DFT results

CuNi2La (R-3m) was studied in r2SCAN, where its dNN(Ni–Cu) equals 2.48 Å, its dNN(La–Ni) equals 2.89 Å and its dNN(La–Cu) equals 2.94 Å.
CoZnBaF6 (C2/c) was studied in r²SCAN+U, where its elastic constant C44 equals 30.7 GPa, its elastic constant C55 equals 30.3 GPa, its elastic constant C66 equals 20.8 GPa, its elastic constant C15 equals 12.5 GPa, its elastic constant C25 equals -13.3 GPa and its elastic constant C35 equals -1.1 GPa.
BiAuMg (F-43m) was studied in r²SCAN+rVV10, where its bulk elastic modulus equals 73 GPa.
GaPdIrSc (I-4m2) was studied in r2SCAN, where its dNN(Ir–Ga) equals 2.73 Å, its dNN(Sc–Ir) equals 2.73 Å and its dNN(Sc–Pd) equals 2.73 Å.
Ga4Ru4La3 (I-43m) was studied in r2SCAN, where its absorption cross section per unit volume of a small sphere in water from 400 to 700 nm equals 14 μm²/μm³ and its absorption cross section per unit volume of a small sphere in water from 700 to 1350 nm equals 6.0 μm²/μm³.
Within HSE06, C13H14N4O4 (P-1) is found to have a computed electronic band gap of 2.52 eV.
The Mössbauer signal from 197Au nuclei in AlAu2Mg (Fm-3m) was studied in r2SCAN, where its quadrupole splitting (QS) at the Au site equals 0.00 mm/s.
Within r2SCAN, PbYH (P-6m2) is found to have an yttrium 4d occupation number per atom of 2.0, a centre of gravity of the occupied Y 4d states with respect to the Fermi energy of -2.78 eV, a lead 6s occupation number per atom of 1.6, a centre of gravity of the occupied Pb 6s states with respect to the Fermi energy of -8.60 eV, a lead 6p occupation number per atom of 2.6 and a centre of gravity of the occupied Pb 6p states with respect to the Fermi energy of -1.95 eV.
Within r2SCAN, Mg6Pd5Pt (Cmmm) is found to have a palladium 4d occupation number per atom of 9.7, a centre of gravity of the occupied Pd 4d states with respect to the Fermi energy of -3.25 eV, a platinum 5d occupation number per atom of 9.4 and a centre of gravity of the occupied Pt 5d states with respect to the Fermi energy of -3.40 eV.
Within r2SCAN, Ru2Y3Ca (P4/mmm) is found to have a reflectance (λ = 450 nm) of 41 %, a reflectance (λ = 550 nm) of 47 %, a reflectance (λ = 633 nm) of 53 % and a reflectance (λ = 650 nm) of 55 %.
Within r²SCAN+rVV10, PdAg2SrCl6 (P1) is found to have a mean atomic volume of 23.7 Å3/atom.
Within r²SCAN+rVV10, AgLaBaTe2Se (Cmcm) is found to have a dNN(Ag–Se) of 2.73 Å, a dNN(Ag–Te) of 2.79 Å, a dNN(La–Se) of 3.02 Å and a dNN(Ba–Se) of 3.30 Å.